DFT results

Task: estimate the r2SCAN+rVV10 result for the etch step (*O)2SiF2 + HCl(g) + H2O(g) → (*O)SiClF2 + *OH + H2O(g) (HCl breaking the Si-O back bond, with H2O as the proton's relay) on α-quartz SiO2(0001) with 9.7 geminal silanols per nm² (1.44 nm² cell) (remark: this method missed its lab check on barriers; a higher saddle may lie on the way; a lower adsorbed state, with the proton already passed, may exist; the saddle covers only a later part of the step).
Answer: activation energy from the adsorbed state 1.60 eV